Computed values

When Sc6CoIr3Sn2 (space group I4mm) is calculated with DFT (PBEsol), the energy of mixing from Sc3Ir2Sn and Sc3Co2Sn in the P4/mmm structure is -3.656 meV/atom, the Poisson's ratio (Hill average) is 0.300, the longitudinal speed of sound in a polycrystal is 4.460 km/s, the transverse speed of sound in a polycrystal is 2.384 km/s and the elastic Debye temperature is 302.2 K.